DFT results

r2SCAN+rVV10 predicts that SrCaRh4Sn4 [Cmmm] (+3% uniaxial strain along [001]) has an average DOS within approximately ±0.2 eV of the Fermi level of 0.450 states/eV per atom.
WC gives orthorhombic Cr2Mn intermetallic [No. 63] an average DOS within approximately ±0.2 eV of the Fermi level of 1.240 states/eV per atom.
PBEsol predicts that Ba4CuAu3 [P-6m2] has an average DOS within approximately ±0.4 eV of the Fermi level of 0.762 states/eV per atom, a highest zone-center phonon frequency of the computed cell of 133.8 cm^-1 and a mixing enthalpy with respect to P63/mmc BaCu and P63/mmc BaAu of -8.570 meV per atom.
HSE06 predicts that hexagonal RuNi2Cu intermetallic [No. 187] (under uniaxial strain of -2.25% in the [1-100] direction) has a theoretical energy gap of 0.00 eV.
MN15 predicts that tetragonal ordered Ga0.5Al0.5P0.5Sb0.5 [No. 115] (4.5 GPa) has a theoretical energy gap of 2.19 eV.
PBEsol gives orthorhombic Li5NI2 [No. 71] an arithmetic mean of the Voigt and Reuss shear moduli of 13.83 GPa, a polycrystalline Young's modulus (Hill) of 35.06 GPa, a ν_H of 0.268, a polycrystalline longitudinal sound velocity of 3.699 km s⁻¹ and a v_t (polycrystal) of 2.084 km s⁻¹.
PBEsol predicts that orthorhombic BeCd4SSe4 [No. 44] (remark: without LO-TO splitting) has a highest-frequency Γ mode without LO–TO splitting of 460 cm^-1.
PBEsol gives LiCuGa2Se3S [Cm] a hole effective mass (harmonic mean over directions) of 0.357 m_0, an arithmetic mean of the Voigt and Reuss shear moduli of 25.24 GPa, a polycrystalline Young's modulus (Hill) of 66.01 GPa, a highest zone-center phonon frequency of the computed cell of 423.4 cm^-1, a mixing enthalpy with respect to I-42m LiCuGa2Se4 and I-42m LiCuGa2S4 of 2.363 meV per atom and a ν_H of 0.308.